Calculated properties

DFT-LDA predicts that a neutral vacant silver site (site 2 of 2) in Ag2MnAlS4 (I-4, No. 82) (32-atom cell, from the pure elements) (remark: doubtful: it includes the strain energy of another functional's geometry) has an E_f of 1.24 eV.
r2SCAN meta-GGA predicts that a neutral As-on-Nb antisite (site 2 of 2) in Nb4AlC2As (P-6m2) (32-atom cell, from the pure elements) has an E_f of 4.12 eV.
DFT (PBEsol) gives a neutral vacant rhodium site (12-fold site) in Y3Rh9Sn3Si2 (P-62m, No. 189) (34-atom cell, from the pure elements) an E_f of 2.29 eV.
DFT (PBEsol) gives a neutral vacant copper site in CuCrO4 (C2/c, No. 15) (36-atom cell, from the pure elements) an E_f of 2.50 eV.
r2SCAN meta-GGA gives a neutral molybdenum-on-tantalum antisite in TaWMo5 (I4mm, No. 107) (35-atom cell, from the pure elements) an E_f of 0.62 eV.
HSE06 hybrid DFT predicts that a neutral vacant potassium site (6-fold site) in K3Cu2O4 (Cmcm, No. 63) (36-atom cell, from the pure elements) has an E_f of 2.21 eV.
HSE06 hybrid DFT predicts that a neutral germanium-on-sulfur antisite (site 1 of 3) in Ge8S3Te5 (Pm, No. 6) (32-atom cell, from the pure elements) (remark: doubtful: it includes the strain energy of another functional's geometry) has an E_f of 1.35 eV.
HSE06 hybrid DFT gives a neutral niobium-on-aluminum antisite in Nb6PtAl (Pm-3, No. 200) (32-atom cell, from the pure elements) (remark: doubtful: it includes the strain energy of another functional's geometry) an E_f of 0.51 eV.
optB88-vdW predicts that a neutral vacant zirconium site in Pb3Zr2TiO9 (Amm2, No. 38) (30-atom cell, from the pure elements) (remark: doubtful: it includes the strain energy of another functional's geometry) has an E_f of 14.14 eV.
HSE06 hybrid DFT predicts that a neutral Zr-on-Ti antisite in Zr3TiN4 (P-1) (32-atom cell, from the pure elements) (remark: doubtful: it includes the strain energy of another functional's geometry) has an E_f of -0.39 eV.
r2SCAN meta-GGA predicts that a neutral vacant phosphorus site (next to 3 Ga and 1 In) in InGaP2 (P3m1, No. 156) (36-atom cell, from the pure elements) (remark: doubtful) has an E_f of 3.25 eV.
HSE06 hybrid DFT predicts that a neutral vacant lead site (site 2 of 3) in Pb5STe4 (C2/m, No. 12) (30-atom cell, from the pure elements) (remark: doubtful: it includes the strain energy of another functional's geometry) has an E_f of 2.36 eV.
HSE06 hybrid DFT predicts that a neutral vacant silicon site in HfTiSi (Pnma, No. 62) (24-atom cell, from the pure elements) (remark: doubtful: it includes the strain energy of another functional's geometry) has an E_f of 3.97 eV.
DFT (PBEsol) predicts that a neutral Cu vacancy in CuGa4Al (I4/mcm) (24-atom cell, from the pure elements) has an E_f of 0.59 eV.
PET-MAD-S 1.6 (machine-learned potential) predicts that a neutral palladium-on-gallium antisite in MgPdGa (I4mm, No. 107) (27-atom cell, from the pure elements) has an E_f of -0.78 eV.
DFT (PBEsol) predicts that a neutral gold-on-indium antisite in Au5Ag4In2 (Pbam, No. 55) (44-atom cell, from the pure elements) has an E_f of 0.16 eV.
PET-OMat-S (machine-learned potential) gives a neutral In vacancy (site 1 of 2) in In5Ga3Te8 (I4/mmm) (32-atom cell, from the pure elements) an E_f of 0.64 eV.
HSE06 hybrid DFT predicts that a neutral antimony-on-arsenic antisite (next to 2 Al and 2 Ga) in Ga5AlAs2Sb4 (Cm, No. 8) (36-atom cell, from the pure elements) (remark: doubtful: it includes the strain energy of another functional's geometry) has an E_f of 0.43 eV.
r2SCAN meta-GGA predicts that the neutral hydrogen interstitial in MnGaAl (P42/mmc, No. 131) (24-atom cell, from the pure elements) has an E_f of 0.36 eV.
r²SCAN+rVV10 gives a neutral vacant fluorine site (site 1 of 3) in MgSnFeF6 (C2, No. 5) (27-atom cell, from the pure elements) (remark: doubtful: it includes the strain energy of another functional's geometry) an E_f of 5.32 eV.
PET-OMat-S (machine-learned potential) predicts that a neutral vacant aluminum site (site 2 of 3) in CaCu6Al6 (C2/m, No. 12) (26-atom cell, from the pure elements) has an E_f of 1.63 eV.
TM gives the neutral boron interstitial in TaNbW4Mo2 (P-4m2, No. 115) (32-atom cell, from the pure elements) (remark: doubtful: it includes the strain energy of another functional's geometry) an E_f of 1.77 eV.
r2SCAN meta-GGA gives a neutral vacant molybdenum site (site 2 of 2) in MgMo4Ir5 (P4/mmm, No. 123) (40-atom cell, from the pure elements) an E_f of 3.08 eV.
DFT (PBEsol) predicts that a neutral vacant aluminum site (next to 1 As and 3 Sb) in In3Al3As5Sb (P3m1, No. 156) (36-atom cell, from the pure elements) (remark: doubtful) has an E_f of 2.19 eV.